Simulation summary

Compound, Symmetry, Theory, Fermi-level density of states [per eV per atom]
ThCr2Si2-type YIr₂Si₂, -, DFT (r2SCAN), 0.35
CrRuRh₄, C2/m, DFT (r2SCAN), 0.90
Li₂ZnGa, F4̄3m, DFT (r2SCAN), 0.22
Co2Mn3Cr3O16, Cm, r2SCAN+U, 0.28
Y₃MgCu₈, R3m, DFT (r2SCAN), 0.61
Zr₃NiPt₂Zn₂Al, Amm2, DFT (r2SCAN), 0.58
La₃Ni₆Zn₅, Immm, DFT (r2SCAN), 0.60
Ho10Mn13C18, I-43m, DFT (r2SCAN), 0.11